DFT results

At the r2SCAN level, an O atom (bonded to 1 In, 1 Ga and 2 Zn; 3.34 Å from the defect) at an O vacancy holding one H (charge +1; as H on metal; the missing O was bonded to 1 In, 1 Ga and 1 Zn; nearest metals Ga at 1.7 Å, Zn at 2.1 Å, In at 2.3 Å, Zn at 2.8 Å and Zn at 3.0 Å) in glassy InGaZnO4 (remark: such values missed their lab check; a learned potential made the glass; the sign means little, as η is near 1) shows a ¹⁷O quadrupole coupling C_Q (eQV_zz/h) of 3.41 MHz and a quadrupolar asymmetry parameter ηQ of 0.97.